According to DFT-LDA, tetragonal HfO$_2$ (P42/nmc) with cation sites 12.5% occupied by Ta and 3.12% vacant as charge compensation (fully relaxed, single Hf$_{27}$Ta$_4$O$_{64}$ SQS) (remark: the same calculation in r2SCAN+rVV10 missed its lab check; the tetragonal cell is distorted, and is tetragonal only on average) has an energy difference from the polar Pca2_1 phase, E − E(Pca2_1) of 43.2 meV per formula unit.

According to B2GP-PLYP-D3(BJ)//ωB97X-D3(BJ), the gas-phase dissociative electron attachment e⁻ + WO(NMe2)2 → WO(NMe2) + NMe2⁻ (remark: not checked against measurements) has a thermochemical threshold E$_{th}$(0 K) of 3.99 eV.

At the HISS level, a Si dangling bond (backed by three C) near the interface of SiO2 on 4H-SiC(1-100) (0.4 Å into the 4H-SiC from interface 2) (remark: one site in one model; a nearby site is lower; a lower state of another sort isn't counted; the same calculation in HSE06 failed its lab check) shows a position of the +1/0 charge transition level relative to the valence-band maximum of 4H-SiC of 2.75 eV and a position of the 0/-1 charge transition level relative to the valence-band maximum of 4H-SiC of 3.38 eV.

According to optB88-vdW//rev-vdW-DF2, IrF2 adsorbed on Ir(111) (remark: the same calculation in rev-vdW-DF2 missed its lab check) has a formation energy, ΔE$_{form}$, using solid Ir, HF gas and H$_2$ gas as references of 1.08 eV.